When unstrained AgGaS2 (I-42d) is measured, the band gap is 2.73 eV (direct). According to evGW0@r2SCAN, rhombohedral AgGaS2 (silver thiogallate) (R-3m) (strained +2.25% in shear between [11-20] and [1-100]) has a theoretical minimum direct band gap of 2.506 eV.
At the DD-r2SCANH level, trigonal CsLuZnF6 (P312) shows a theoretical minimum direct band gap of 11.30 eV.
According to HSE06 hybrid DFT, triclinic RbKH2S2O6 (P1) (under uniaxial strain of +1.5% in the [001] direction) has a theoretical minimum direct band gap of 6.510 eV, an E_strained − E_unstrained of 0.051 meV atom⁻¹ and a uniaxial tensile stress (negative in compression) of 0.282 GPa.
According to DD-r2SCANH, monoclinic F (fluorine) (P21/c) has a theoretical minimum direct band gap of 11.47 eV.
At the RS-DDH level, rhombohedral Sr2PI (R-3m) (in the Sr2AsI lattice) shows a theoretical minimum direct band gap of 3.029 eV.
According to DD-r2SCANH, C6H8Ga2O4 (P-1) has a theoretical minimum direct band gap of 5.856 eV.
According to DFT (PBEsol), trigonal LaLuAl2O6 (P-3m1) has a theoretical minimum direct band gap of 3.633 eV.
According to HSE06 hybrid DFT, tetragonal TiGeO4 (I-4) (in the SiGeO4 lattice) has a theoretical minimum direct band gap of 6.345 eV and a median of the energy distribution of optical transitions of 10.09 eV.
At the DFT (PBEsol) level, RbMgAgTe2 (I-4m2) shows a theoretical minimum direct band gap of 1.509 eV.
According to GW (G₀W₀@r2SCAN), monoclinic AuCl3 (gold trichloride) (P21/c) (-1.5% [100] uniaxial strain, lateral dimensions fixed) has a theoretical minimum direct band gap of 3.665 eV.
According to HSE06+D3(BJ), TiMo2S3Se3 (Cm) has a theoretical minimum direct band gap of 0.816 eV.
According to HSE06 hybrid DFT, tetragonal Pb5S2SeTe2 (I4mm) (under biaxial strain of +1% in the (110) plane) has a theoretical minimum direct band gap of 1.110 eV.
At the PBE0 level, cubic Mg2FeH6 (magnesium iron hexahydride) (Fm-3m) (strained +2.25% in shear between [110] and [001]) shows a theoretical minimum direct band gap of 4.653 eV.
According to vdW-DF3-opt2, trigonal SiSb4S7 (P-3m1) has a theoretical minimum direct band gap of 0.239 eV.
At the TASK level, MgIn2Se2Te2 (C2) shows a theoretical minimum direct band gap of 2.358 eV.
According to HSE06 hybrid DFT, monoclinic SrPb2SnTe3S (Pm) (under uniaxial strain of +2% in the [100] direction) has a theoretical minimum direct band gap of 1.300 eV, a directionally averaged hole effective mass (harmonic mean) of 0.158 m_e, an E_strained − E_unstrained of 1.323 meV atom⁻¹ and a uniaxial tensile stress (negative in compression) of 0.630 GPa.
According to M08-HX, monoclinic Sr2NbN3 (C2/c) (under biaxial strain of +1% in the (001) plane) has a theoretical minimum direct band gap of 5.746 eV.
According to MS1, monoclinic C4H10Cl2N10Zn (C2/c) (+3.6% biaxial strain in (001), no Poisson relaxation) has a theoretical minimum direct band gap of 4.833 eV.
According to DFT (PBEsol), monoclinic BaTiS4 (C2/c) (under biaxial strain of +2% in the (100) plane) has a theoretical minimum direct band gap of 1.358 eV.
At the DFT (PBEsol) level, monoclinic ZnAlInS2Te2 (C2) shows a theoretical minimum direct band gap of 0.959 eV.
At the r2SCAN+D3(BJ) level, YSCl (Pmmn) shows a theoretical minimum direct band gap of 3.301 eV.
At the rev-vdW-DF2 level, AgHgS (Ima2) (remark: doubtful: two programs disagree under rev-vdW-DF2) shows a theoretical minimum direct band gap of 1.164 eV.
In the lab, unstrained ZnS (4H, P63mc) shows a band gap of 3.85 eV. According to DD-PBE0, 4H-zinc sulphide (under biaxial strain of -0.5% in the (11-20) plane) has a theoretical minimum direct band gap of 3.335 eV and a median of the energy distribution of optical transitions of 7.471 eV.
According to evGW@r2SCAN, CdPb4S5 (I4/mmm) (+1% uniaxial strain along [100]) has a theoretical minimum direct band gap of 1.343 eV.
At the HSE06+D3(BJ) level, monoclinic C18H8N4O2 (C2/m) (at p = 1 GPa) shows a theoretical minimum direct band gap of 2.703 eV.
At the HSE06+D3(BJ) level, rhombohedral Sb2As2Se3Te3 (R3m) (remark: doubtful) shows a theoretical minimum direct band gap of 0.400 eV.
According to AM05, Ge4Sn2Te3Se3 (C2/m) (remark: doubtful: the gap is so narrow that the bands may be crossed or inverted) has a theoretical minimum direct band gap of 0.124 eV.
At the TPSS level, trigonal Mg4ZnHgAs4 (P3m1) (under uniaxial strain of -1.5% in the [0001] direction) shows a theoretical minimum direct band gap of 0.315 eV.
At the r2SCAN0 level, rhombohedral In6GaP7 (R3) shows a theoretical minimum direct band gap of 2.442 eV.
According to HSE06 hybrid DFT, CsHSb2MoO9 (P21/c) (remark: doubtful: the cell isn't fully relaxed) has a theoretical minimum direct band gap of 4.072 eV, a Hill shear modulus of 15.62 GPa, an E_VRH of 40.23 GPa, a Poisson's ratio (Voigt–Reuss–Hill average) of 0.288, a longitudinal wave speed c_L in a polycrystal of 3.443 km/s and a speed of sound (shear waves, polycrystal) of 1.879 km/s.
According to HSE06 hybrid DFT, trigonal YLuN2 (P-3m1) (under biaxial strain of +2.4% in the (0001) plane) has a theoretical minimum direct band gap of 1.625 eV, an E_strained − E_unstrained of 20.48 meV atom⁻¹ and an average in-plane stress (σ_xx + σ_yy)/2 (tensile > 0) of 9.171 GPa.
According to r2SCAN meta-GGA, monoclinic Tl2Al2Se3S (Pm) has a theoretical minimum direct band gap of 2.437 eV.